Calculated properties

When CuInF6 in P42nm (element: Li) is calculated with the filling of voids (r²SCAN), the number of Li atoms inserted per formula unit is 1.
When CuMn2O5 in P-1 (element: Li) is calculated with the filling of voids (a learned potential's choice of filling), the number of Li atoms inserted per formula unit is 0.5.
When tetragonal titanium(III) oxyfluoride in P4/mmm (element: Li) is calculated with the filling of voids (the only filling that fitted), the number of Li atoms inserted per formula unit is 1.